## GdNiB4 (Cmmm)
r²SCAN results
density ρ: 7.33 g/cm^3
E_hull (compound itself excluded from the hull): 87 meV/atom
cohesive energy (E_coh): 6.10 eV/atom
N(EF): 0.30 per eV per atom

## LaCoPO (P4/nmm)
r²SCAN results
density ρ: 6.22 g/cm^3
E_hull (compound itself excluded from the hull): -55 meV/atom
cohesive energy (E_coh): 5.82 eV/atom
N(EF): 0.22 per eV per atom

## rutile-type cobalt difluoride
r²SCAN results
density ρ: 4.64 g/cm^3
cohesive energy (E_coh): 4.41 eV/atom
experiment: density = 4.46 g/cm³ (tetragonal), cohesive energy = 4.37 eV per atom (heats of formation)

## hexagonal Co3Pa2Si (P63/mmc)
r²SCAN results
density ρ: 12.62 g/cm^3
E_hull (compound itself excluded from the hull): -61 meV/atom
cohesive energy (E_coh): 5.75 eV/atom
N(EF): 0.37 per eV per atom

## tetragonal VMgH4 (P4/mmm)
r²SCAN results
density ρ: 3.02 g/cm^3
cohesive energy (E_coh): 2.84 eV/atom
N(EF): 0.14 per eV per atom

## chalcopyrite manganese germanium diarsenide
r²SCAN results
density ρ: 4.91 g/cm^3
cohesive energy (E_coh): 3.40 eV/atom

## rhombohedral Ni2Te (R-3m)
LDA results
density ρ: 8.18 g/cm^3
N(EF): 0.61 per eV per atom

## monoclinic SrSiP2O8 (C2/m)
r²SCAN results
density ρ: 3.63 g/cm^3
E_hull (compound itself excluded from the hull): -4 meV/atom
cohesive energy (E_coh): 5.81 eV/atom

## CrVO3 (R32)
r2SCAN+U results
density ρ: 5.04 g/cm^3
E_hull (compound itself excluded from the hull): 12 meV/atom

## trigonal caesium antimony chloride (P-3m1)
PBE results
density ρ: 3.16 g/cm^3
E_hull (compound itself excluded from the hull): -73 meV/atom
cohesive energy (E_coh): 2.93 eV/atom

## NbCoC2 (P4/nmm)
r²SCAN results
density ρ: 7.80 g/cm^3
cohesive energy (E_coh): 6.53 eV/atom
N(EF): 0.344 per eV per atom

## Li2BaMg (Fm-3m)
r²SCAN results
density ρ: 2.27 g/cm^3
E_hull (compound itself excluded from the hull): 85 meV/atom
cohesive energy (E_coh): 1.68 eV/atom
N(EF): 1.01 per eV per atom

## tetragonal ZrNaRbF6 (P4/nmm)
r²SCAN results
density ρ: 3.25 g/cm^3
E_hull (compound itself excluded from the hull): 15 meV/atom
cohesive energy (E_coh): 5.07 eV/atom

## orthorhombic KGeBr3 (potassium germanium tribromide) (Imma)
r2SCAN+rVV10 results
density ρ: 3.73 g/cm^3
cohesive energy (E_coh): 3.02 eV/atom

## tetragonal Mn2LiP2 (I4/mmm)
r²SCAN results
density ρ: 3.82 g/cm^3
E_hull (compound itself excluded from the hull): 89 meV/atom
cohesive energy (E_coh): 3.55 eV/atom
N(EF): 0.14 per eV per atom

## Cs2MnO3 (C2)
r2SCAN+U results
density ρ: 4.58 g/cm^3

## orthorhombic BaTiSe3 (barium titanium selenide) (Cmc21)
r²SCAN results
density ρ: 5.31 g/cm^3
E_hull (compound itself excluded from the hull): 12 meV/atom
cohesive energy (E_coh): 4.62 eV/atom
N(EF): 0.04 per eV per atom

## semi-Heusler copper manganese antimonide
r²SCAN results
density ρ: 7.08 g/cm^3
E_hull (compound itself excluded from the hull): 28 meV/atom
cohesive energy (E_coh): 3.35 eV/atom
N(EF): 0.09 per eV per atom

## monoclinic CuKCl2 (C2/m)
r2SCAN+rVV10 results
density ρ: 2.70 g/cm^3
E_hull (compound itself excluded from the hull): 83 meV/atom
cohesive energy (E_coh): 3.30 eV/atom

## rhombohedral AlP (aluminium phosphide) (R3m)
r²SCAN results
density ρ: 2.34 g/cm^3
E_hull (compound itself excluded from the hull): -584 meV/atom
cohesive energy (E_coh): 4.23 eV/atom
experiment: AlP (cubic, F-43m): density = 2.4 g/cm³ (300 K); AlP (zincblende, F-43m): cohesive energy = 198 kcal/mol

## NbMo2Te5I (R3m)
r2SCAN+rVV10 results
density ρ: 7.34 g/cm^3
E_hull (compound itself excluded from the hull): 31 meV/atom
cohesive energy (E_coh): 4.02 eV/atom

## rhombohedral Cu7Na3S7 (R3m)
PBEsol results
density ρ: 4.27 g/cm^3
N(EF): 0.61 per eV per atom

## rhombohedral ReMnCl6 (R-3)
r2SCAN+U results
density ρ: 4.15 g/cm^3

## MnGaSi (P4/nmm)
r²SCAN results
density ρ: 7.01 g/cm^3
E_hull (compound itself excluded from the hull): 91 meV/atom
cohesive energy (E_coh): 3.71 eV/atom